* pristine (100) surface of TiN, reaction [CH3O3S]* + MoO2Cl2 → Cl* + [CH3O3S]MoO2Cl* at a full inhibitor layer of methanesulfonic acid (bound by MeSO3H → CH3SO3* + ½ H2; 5.6 per nm²), 1.78 nm² periodic slab, gas held at 10 Pa: transition-state theory on optB88-vdW//r2SCAN+rVV10 (remark: not checked against measurements; from a constrained structure, not a true saddle; its electronic state is in doubt; with estimated vibrations) Arrhenius activation energy of the reaction from the adsorbed state at 400 °C 4.61 eV, log10 of the first-order rate constant for reaction of the adsorbed species, in s⁻¹, at 400 °C -23.9
* bare W(110) surface, reaction Hf(NMe2)4 → C8H23HfN4* + H* (by C-H scission; Hf(NMe2)4 = tetrakis(dimethylamido)hafnium) at a full inhibitor layer of (tert-butyl)(dimethylamino)dimethylsilane (bound by SiMe2(tBu)(NMe2) → SiC8H20N* + ½ H2; 2.0 per nm²), less one molecule per cell,, 1.48 nm² periodic slab, gas held at 10 Pa: transition-state theory on r2SCAN+rVV10 (remark: not checked against measurements; an unconfirmed saddle; with estimated vibrations) Arrhenius activation energy of the reaction from the adsorbed state at 250 °C 0.45 eV, log10 of the prefactor of the reaction from the adsorbed state in s⁻¹ at 250 °C 13.1, log10 of the first-order rate constant for reaction of the adsorbed species, in s⁻¹, at 250 °C 8.8, log10 of the rate constant of the reverse reaction in s⁻¹ at 250 °C -7.0, log10 of the reaction probability per surface collision at 250 °C -2.8
* amorphous HfO2 with 6.7 OH per nm², reaction O-H* + HfCl4 → O-HfCl3* + HCl at a full inhibitor layer of phenylphosphonic acid (bound by PhPO3H2 + OH* → PC6H5O3* + H* + H2O; 3.3 per nm²), 1.19 nm² cell, gas at 10 Pa: transition-state theory on optB88-vdW//r2SCAN+rVV10 (remark: not checked against measurements; an unconfirmed saddle; one patch of a glass that a learned potential made; with estimated vibrations) Arrhenius activation energy of the reaction from the adsorbed state at 250 °C 1.07 eV, log10 of the first-order rate constant for reaction of the adsorbed species, in s⁻¹, at 250 °C 2.8, log10 of the rate constant of the reverse reaction in s⁻¹ at 250 °C 5.5, log10 of the reaction probability per surface collision at 250 °C -4.7
* bare Ru(0001), reaction HfCp2Me2 → C12H15Hf* + H* (by C-H scission; HfCp2Me2 = bis(cyclopentadienyl)dimethylhafnium) at a full inhibitor layer of aniline (bound by aniline → C6H6N* + ½ H2; 1.9 per nm²), less one molecule per cell,, 1.57 nm² cell, gas at 10 Pa: transition-state theory on rev-vdW-DF2//r2SCAN+rVV10 (remark: not checked against measurements; with estimated vibrations) Arrhenius activation energy of the reaction from the adsorbed state at 250 °C 0.62 eV, log10 of the first-order rate constant for reaction of the adsorbed species, in s⁻¹, at 250 °C 7.2, log10 of the rate constant of the reverse reaction in s⁻¹ at 250 °C 2.8, log10 of the reaction probability per surface collision at 250 °C 0.0
* amorphous SiO2 with 4.1 OH per nm², reaction C8H18O3P* + H2 → OctPO3H2 + H* at a full inhibitor layer of octylphosphonic acid (bound by OctPO3H2 + OH* → PC8H18O3* + H2O; 4.1 per nm²), 1.45 nm² cell, gas at 10 Pa: transition-state theory on r2SCAN+rVV10 (remark: this method missed its lab check on layers' densities and losses; one patch of a glass that a learned potential made; the reference surface relaxed to a lower form; the slab has a lower form) Arrhenius activation energy of the reaction from the adsorbed state at 250 °C 1.63 eV, log10 of the prefactor of the reaction from the adsorbed state in s⁻¹ at 250 °C 11.4, log10 of the first-order rate constant for reaction of the adsorbed species, in s⁻¹, at 250 °C -4.3, log10 of the rate constant of the reverse reaction in s⁻¹ at 250 °C 7.1, Arrhenius activation energy for product desorption into the gas phase at 250 °C 1.30 eV, base-10 logarithm of the Arrhenius A factor for release of the gaseous product from the surface, in s⁻¹, at 250 °C 21.5
* amorphous Al<sub>2</sub>O<sub>3</sub> with a surface F density of 7.2 nm⁻², reaction [C6H6N]H* + Ru(EtCp)2 → [C6H6N]Ru(EtCp)* + EtCpH (Ru(EtCp)2 = bis(ethylcyclopentadienyl)ruthenium) at a full inhibitor layer of aniline (bound by aniline → aniline*; 0.9 per nm²), 1.11 nm² periodic slab, gas held at 10 Pa: transition-state theory on r2SCAN+rVV10 (remark: not checked against measurements; an unconfirmed saddle; one patch of a glass that a learned potential made; the slab has a lower form; with estimated vibrations) Arrhenius activation energy of the reaction from the adsorbed state at 250 °C 2.02 eV, log10 of the prefactor of the reaction from the adsorbed state in s⁻¹ at 250 °C 13.5, log10 of the first-order rate constant for reaction of the adsorbed species, in s⁻¹, at 250 °C -5.9, log10 of the rate constant of the reverse reaction in s⁻¹ at 250 °C 7.7, log10 of the reaction probability per surface collision at 250 °C -16.8